{"formula": "KEuVO4", "sg": "Cmcm", "xc": "r²SCAN", "V–O nearest-neighbor distance [Å]": 1.70, "Eu–O nearest-neighbor distance [Å]": 2.41, "K–O nearest-neighbor distance [Å]": 2.62}
{"formula": "Cu2VNbGe4", "sg": "#99", "xc": "r²SCAN", "Cu–Ge nearest-neighbor distance [Å]": 2.45, "closest Ge–Ge contact distance [Å]": 2.57, "V–Ge nearest-neighbor distance [Å]": 2.65, "Nb–Ge nearest-neighbor distance [Å]": 2.70}
{"formula": "In2MgY3", "sg": "#123", "xc": "r²SCAN", "Y–In nearest-neighbor distance [Å]": 3.23, "Y–Mg nearest-neighbor distance [Å]": 3.25}
{"formula": "V5Ru2", "sg": "C2/m", "xc": "r²SCAN", "closest V–V contact distance [Å]": 2.56, "V–Ru nearest-neighbor distance [Å]": 2.57}
{"formula": "manganese aluminium boride (Mn2AlB2)", "sg": "#127", "xc": "r²SCAN", "closest B–B contact distance [Å]": 1.81, "Mn–B nearest-neighbor distance [Å]": 2.15, "Al–B nearest-neighbor distance [Å]": 2.25}
{"formula": "Co6TmGe6", "sg": "#191", "xc": "r²SCAN", "closest Ge–Ge contact distance [Å]": 2.41, "Co–Ge nearest-neighbor distance [Å]": 2.42, "Tm–Ge nearest-neighbor distance [Å]": 2.67}
{"formula": "Fe8VY3", "sg": "#160", "xc": "r²SCAN", "closest Fe–Fe contact distance [Å]": 2.52, "Y–Fe nearest-neighbor distance [Å]": 2.91, "V–Fe nearest-neighbor distance [Å]": 2.92}
{"formula": "BiSrBa2O6", "sg": "#163", "xc": "r²SCAN", "Bi–O nearest-neighbor distance [Å]": 2.11, "Sr–O nearest-neighbor distance [Å]": 2.55, "Ba–O nearest-neighbor distance [Å]": 2.59}